{"compound": "bare buckled-dimer Si(100)-p(2×2) surface", "system": "band of the antisymmetric Hf-Cl stretch of Cl bonded to Hf (mixed with the motion of the slab's own bonds; one mode per cell) at the reacting site after the step HfCl3* → HfCl2* + Cl* (earlier: HfCl4 dissociates at its bond to Cl), 1.2 nm² cell", "method": "DFT (PBEsol)", "remark": "the product may have lower forms", "mean internuclear distance r of the bonds taking part in the stretch [angstrom]": 2.289}
{"compound": "α-cristobalite SiO₂(101) slab bearing 4.9 single silanols (≡Si-OH) per square nanometer of surface", "system": "band of the O-H stretch of weakly hydrogen-bonded OH bonded to Si (the lower in wavenumber of 2 such; 3 modes per cell) at the reacting site before the step O-H* + Hf(OiPr)4 → O-Hf(OiPr)3* + iPrOH, 1.6 nm² cell", "method": "rev-vdW-DF2", "mean internuclear distance r of the bonds taking part in the stretch [angstrom]": 0.981}
{"compound": "β-Si3N4(0001) with 6.0 NH2 and 6.0 NH per nm²", "system": "band of the N-H stretch of hydrogen-bonded NH bonded to two Si (one mode per cell) at the reacting site after the step Ru(chd)(CO)3 → Ru(chd)(CO)2* + CO (chd = 1,3-cyclohexadiene), 1.5 nm² cell", "method": "r2SCAN+rVV10", "remark": "the product may have lower forms", "mean internuclear distance r of the bonds taking part in the stretch [angstrom]": 1.013, "Cartesian interatomic force constant along the bond [eV/Å²]": 40.8, "H-bond contact distance between H and N [angstrom]": 2.16}
{"compound": "a-InGaZnO₄ (6.9 OH/nm²)", "system": "band of the Si-H stretch of SiH2 bonded to two O (the higher in wavenumber of 2 such; one mode per cell) at the reacting site after the step O-H* + O-SiH2(NHtBu)* → (O)2SiH2* + tBuNH2 (earlier: SiH2(NHtBu)2 binds at O-H and loses NHtBu as tBuNH2), 1.2 nm² cell", "method": "DFT (PBEsol)", "remark": "one small patch, and a learned potential made the glass; the product may have lower forms", "mean internuclear distance r of the bonds taking part in the stretch [angstrom]": 1.498}
{"compound": "bare Ru(0001)", "system": "band of the antisymmetric C-H stretch of CH3 bonded to Ru and Si (2 modes per cell) at the reacting site after the step SiHMe3 → SiMe3* + H*, 1.0 nm² cell", "method": "rev-vdW-DF2", "remark": "the product may have lower forms", "mean internuclear distance r of the bonds taking part in the stretch [angstrom]": 1.103}
{"compound": "pristine Ir(111) slab", "system": "band of the C-C stretch of CH bonded to two C and Ir (mixed with the bend of CH bonded to two C and Ir; the 2nd highest in wavenumber of 3 such; one mode per cell) at the reacting site after the step RuCp2 → Ru(C5H5)* + C5H5*, 1.0 nm² cell", "method": "DFT (PBEsol)", "remark": "the product may have lower forms", "mean internuclear distance r of the bonds taking part in the stretch [angstrom]": 1.481}
{"compound": "pristine Rh(111) slab", "system": "band of the symmetric Rh-O stretch of O bonded to three Rh (2 modes per cell) at the reacting site after the step O2 → O* + O* (O2 dissociates at its O-O bond), 1.0 nm² cell", "method": "DFT (PBEsol)", "remark": "the product may have lower forms", "mean internuclear distance r of the bonds taking part in the stretch [angstrom]": 1.978}
{"compound": "pristine Al(111) slab", "system": "band of the antisymmetric C-H stretch of CH3 bonded to Si (6 modes per cell) at the reacting site before the step SiMe3* → SiMe2* + Me* (earlier: SiMe3(NMe2) dissociates at its bond to NMe2), 1.1 nm² cell", "method": "r2SCAN+rVV10", "mean internuclear distance r of the bonds taking part in the stretch [angstrom]": 1.095, "Cartesian interatomic force constant along the bond [eV/Å²]": 29.8}
{"compound": "bare α-Al2O3(0001)", "system": "band of the antisymmetric Al-O stretch of O bonded to three Al and Hf (mixed with the Al-O stretch of O bonded to three Al and Hf; Hf-O stretch of O bonded to three Al and Hf; the lower in wavenumber of 2 such; one mode per cell) at the reacting site before the step HfCl3* → HfCl2* + Cl* (earlier: HfCl4 dissociates at its bond to Cl), 1.4 nm² cell", "method": "r2SCAN+rVV10", "remark": "other bonds also changed, which the equation doesn't show", "mean internuclear distance r of the bonds taking part in the stretch [angstrom]": 1.826, "Cartesian interatomic force constant along the bond [eV/Å²]": 9.3, "proportion of the band due to the named motion [%]": 31}
{"compound": "Ge(100)-(2×1), with one SH and one H on each dimer, and every SH on the same side of the row", "system": "band of the S-H stretch of weakly hydrogen-bonded SH bonded to Ge (3 modes per cell), 1.3 nm² cell", "method": "DFT (PBEsol)", "mean internuclear distance r of the bonds taking part in the stretch [angstrom]": 1.366}
{"compound": "Mo(110), with half a layer of O in threefold hollows (2×1)", "system": "band of the antisymmetric C-H stretch of CH3 bonded to Si (6 modes per cell) at the reacting site after the step SiMe3(NMe2) → SiMe3* + NMe2*, 1.1 nm² cell", "method": "rev-vdW-DF2", "remark": "the product may have lower forms", "mean internuclear distance r of the bonds taking part in the stretch [angstrom]": 1.102}
{"compound": "adsorbate-free AlN(101̄0)", "system": "band of the antisymmetric N-C stretch of CH3 bonded to N (mixed with the rock of CH3 bonded to N; the 3rd highest in wavenumber of 3 such; 2 modes per cell) at the reacting site after the step Hf(NMe2)4 → Hf(NMe2)3* + NMe2*, 0.9 nm² cell", "method": "rev-vdW-DF2", "remark": "the product may have lower forms", "mean internuclear distance r of the bonds taking part in the stretch [angstrom]": 1.479}
{"compound": "bare Cu(110)", "system": "band of the Mo-O stretch of O bonded to Cu and Mo (one mode per cell) at the reacting site after the step MoO2Cl2 → MoO2Cl* + Cl*, 1.1 nm² cell", "method": "r2SCAN+rVV10", "remark": "the product may have lower forms", "mean internuclear distance r of the bonds taking part in the stretch [angstrom]": 1.739, "Cartesian interatomic force constant along the bond [eV/Å²]": 34.6}
{"compound": "hydroxylated monoclinic ZrO2(001), with 7.5 bridging OH per nm²", "system": "band of the O-H stretch of hydrogen-bonded OH bonded to two Zr (3 modes per cell) at the reacting site before the step O-H* + SiMe3(NMe2) → O-SiMe3* + HNMe2, 1.1 nm² cell", "method": "rev-vdW-DF2", "mean internuclear distance r of the bonds taking part in the stretch [angstrom]": 0.988}